First-principles data

aqueous etch step in which the Si-O bond of the Ti-silicate cluster Si(OH)3-OTi(OH)3 is acid-hydrolyzed with H3O⁺, 3 further explicit waters, etchant at 1 mol/L, an alternative to the lowest path found, associative path by PBE0-D3(BJ)/SMD//B3LYP-D4 (remark: this method missed its lab check; the metal has fewer neighbors than in many solids, so may react far more easily than its film; the metal may hold too few waters; forms with a further bridge, which can be much lower, were left out) → Gibbs free energy of activation ΔG‡ at 25 °C for the greatest climb from the reactants or any previously reached minimum 59.7 kJ mol⁻¹
β-SiC, C–B complex (C(Si)–B(Si)), 3C polytype, charge +1, Cs symmetry, local vibrational mode: the 3rd highest of 6, mostly of atoms other than the defect's C and B, in a phonon gap by RPBE at r2SCAN's lattice (remark: its lab check passed, but had no case like this; the structure may be metastable in r2SCAN) → harm. freq. 690 cm^-1
monoclinic-phase HfO2(001) capacitor with Ti3AlC(001) electrodes, Ti atom (bonded to 3 O at 2.17 to 2.39 Å, 2 Al at 2.59 to 3.01 Å and 1 Ti at 3.33 Å; 3.2 Å from the defect's centre; 1.0 Å outside the electrode's outer plane) at F on C's site (2.1 Å into the electrode from the electrode's outer plane) in a stack by r2SCAN ΔSCF (remark: atoms' shifts narrowly missed their lab check; one small model of the interface; includes a wider rearrangement of the stack; the stack's own moments are left out) → Ti 2p3/2 XPS peak position in binding energy (EF = 0, calibrated to one measured peak) 454.56 eV, ΔEB(Ti 2p) relative to the electrode-interior average without the defect 0.38 eV
GaAs [F-43m], Ge on As's site at the As core of the 90° Shockley partial, Burgers vector 1/6⟨112⟩, line along ⟨110⟩, glide plane (111), core structure: glide set, with the double-period reconstruction, one defect per 16.0 Å of line by HSE06 on r2SCAN geometries (remark: the same calculation in r2SCAN missed its lab check in Si; includes the potential of a charged line, which depends on the cell) → binding energy to the dislocation (positive = attractive) at a Fermi level 0.25 eV above the VBM 0.95 eV, binding energy to the dislocation (positive = attractive) at a Fermi level 1.11 eV above the VBM 0.95 eV
ZnO, H–Ag complex (H(i)–Ag(Zn)), charge +1, spin 1/2, about Cs symmetry, nucleus: O with 3 Zn at 2.01 Å and 1 Ag at 2.17 Å, 2.17 Å from the atom with the most spin by r2SCAN on HSE06 geometries (remark: sensitive to the k-mesh; in a test radical the isotropic part was over 25% off the all-electron value) → ¹⁷O hyperfine coupling (Axx + Ayy + Azz)/3 -59.0 MHz, ¹⁷O dipolar hyperfine coupling T (A∥ = a_iso + 2T) -35.0 MHz
HfO2 [Pca21, #29], N–Al complex (N(O)–Al(Hf)), charge -1, spin 1/2, on the O site with 3 Hf at a mean 2.10 Å, about C1 symmetry, nucleus: O with 4 Hf at 2.12 to 2.27 Å, 2.91 Å from the atom with the most spin by r2SCAN on HSE06 geometries (remark: the electron may be partly the host's own) → ¹⁷O CQ -1.14 MHz, Voronoi spin population of the atom 0.020 electrons
low-cristobalite SiO2(101) (single-silanol coverage: 4.9 nm⁻²), band of the umbrella of CH3 bonded to O (3 modes per cell) at the reacting site before the step O-Hf(OMe)3* → O-HfH(OMe)2* + H2C=O (earlier: Hf(OMe)4 monomer binds at O-H and loses OMe as MeOH), 1.6 nm² cell by DFT-PBEsol (remark: not checked against measurements; rough, from few k-points) → IR intensity per cell summed over both in-plane directions 4.0 km/mol
amorphous 1:1:2 indium-gallium-zinc oxide, O atom (bonded to 1 In, 1 Ga and 1 Zn; 3.41 Å from the defect) at an O vacancy holding two H (charge +2; as one H on metal and a hydroxyl; the missing O was bonded to 1 Ga and 2 Zn; nearest metals Ga at 1.9 Å, Zn at 2.0 Å, Zn at 2.5 Å, Ga at 3.3 Å and Zn at 3.4 Å) by LAK on r2SCAN geometries (remark: such values missed their lab check; a learned potential made the glass; the sign means little, as η is near 1) → ¹⁷O quadrupolar coupling constant C_Q 4.28 MHz
polar dissociation of an isolated MoO2Cl2(AsH3) molecule to MoO2Cl2⁻ and AsH3⁺ by electron impact by CCSD(T)//ωB97X-D3(BJ) (remark: not checked against measurements; some of this molecule's thresholds have a large triples correction) → thermochemical threshold at 0 K 7.20 eV
α-Al2O3 [R-3c, #167], Ge–C complex (Ge(Al)–C(O)), charge 0, C1 symmetry by RPBE at r2SCAN's lattice → d(C–Ge) at the defect 1.827 Å
wurtzite AlN with Sr on 8.33% of the cation sites and Ge on 8.33% of the cation sites, stress-free, one quasi-random Al40Sr4Ge4N48 cell, lowest unconstrained path found for polarization reversal in 48 formula units by HSE06 on r2SCAN+rVV10 geometries (remark: not checked against measurements) → polarization reversal barrier 77.3 meV per formula unit
monoclinic ZrO2, Ga–C complex (Ga(Zr)–C(O)), charge -3, on the O site with 4 Zr at 2.15 to 2.27 Å, atom: Ga with 3 O at 1.90 to 2.06 Å and 1 C at 1.95 Å, part of the defect by PBEsol ΔSCF on r2SCAN geometries (remark: such values missed their lab check, which had only other elements) → Ga 2p core-level binding energy shift relative to substitutional Ga on the Zr site in charge state -1 -1.01 eV